compound; symmetry; system; method; result; measured
Cu4AlInS6; Cm; -1% uniaxial strain along [001]; DFT-r2SCAN; "density of states within about 0.4 eV of the Fermi level 0.516 states/eV per atom; energy relative to the unstrained cell 0.449 meV/atom; uniaxial stress, positive in tension -0.778 GPa"; -
CaCuP; Amm2; -; DFT (LDA); density of states within about 0.4 eV of the Fermi level 0.252 states/eV per atom; -
CrN; I4/mmm; -2% biaxial strain in the (110) plane; DFT-PBEsol; "density of states within about 0.4 eV of the Fermi level 0.790 states/eV per atom; largest spin moment on one atom 1.965 μB; energy relative to the unstrained cell 16.36 meV/atom; mean in-plane stress, positive in tension -15.28 GPa"; unstrained CrN (phase not stated): ordered moment 2.4 μB (for Cr, 77 K)
MgGd3O; R-3m; -; DFT-HSE06; "density of states within about 0.4 eV of the Fermi level 0.633 states/eV per atom; largest spin moment on one atom 7.125 μB"; -
BaGd2S3; C2/m, no. 12; with the lattice vectors of BaGd2Se3; DFT-r2SCAN; "density of states within about 0.4 eV of the Fermi level 0.721 states/eV per atom; largest spin moment on one atom 7.109 μB"; -
Bi6Ga5In2P; R3m, no. 160; -; DFT-r2SCAN; density of states within about 0.4 eV of the Fermi level 0.120 states/eV per atom; -
Mg4Hg2STe5; P3m1; -; DFT-r2SCAN; density of states within about 0.4 eV of the Fermi level 0.255 states/eV per atom; -
Sr3Ta2TiO9; P-3m1; -; LDA (VWN); density of states within about 0.4 eV of the Fermi level 0.224 states/eV per atom; -
FeNTi; P4/nmm, no. 129; ++−− spin pattern; MS1; "density of states within about 0.4 eV of the Fermi level 0.619 states/eV per atom; largest spin moment on one atom 2.082 μB; energy relative to the parallel start 142.7 meV per Fe atom"; -
Ca3In3MgSr; R3m, no. 160; R3m-ordered, unlike-pair fraction 50%; WC; density of states within about 0.4 eV of the Fermi level 0.533 states/eV per atom; -
Cu7O12Sc; Im-3, no. 204; biaxially strained by -1.5% in the (110) plane; DFT-PBEsol; "density of states within about 0.4 eV of the Fermi level 0.424 states/eV per atom; energy relative to the unstrained cell 4.477 meV/atom; mean in-plane stress, positive in tension -4.632 GPa"; -
MnMo2TiV4; Pmmn, no. 59; biaxially strained by -2.4% in the (001) plane; optPBE-vdW; density of states within about 0.4 eV of the Fermi level 1.088 states/eV per atom; -
ordered Ru2Si0.5Ge0.5; Pmn21, no. 31; -; DFT-r2SCAN; "density of states within about 0.4 eV of the Fermi level 0.784 states/eV per atom; shear modulus (Hill average) 103.9 GPa; Young's modulus (Hill average) 275.8 GPa; Poisson's ratio (Hill average) 0.327; longitudinal speed of sound in a polycrystal 6.218 km/s; transverse speed of sound in a polycrystal 3.153 km/s"; -
Fe7Co3PdNi3; P4mm; +5.4% shear strain between [001] and [100]; DFT-r2SCAN; "density of states within about 0.4 eV of the Fermi level 0.692 states/eV per atom; spin polarisation near the Fermi level -59.70 %; largest spin moment on one atom 3.016 μB"; -
MoSnTe4; Cmc21, no. 36; -; rev-vdW-DF2; "density of states within about 0.4 eV of the Fermi level 0.560 states/eV per atom; spin polarisation near the Fermi level 8.25 %; largest spin moment on one atom 0.634 μB"; -
ZrNbAl6; Amm2; on the lattice of ZrNbZn6; DFT-PBEsol; density of states within about 0.4 eV of the Fermi level 0.489 states/eV per atom; -